DFT results

compound, space group, functional, remark, highest phonon wavenumber at q = 0 (without LO–TO splitting) [cm^-1]
MnPd₇, Cmmm, PET-OMat-S (machine-learned potential), without LO-TO splitting, 206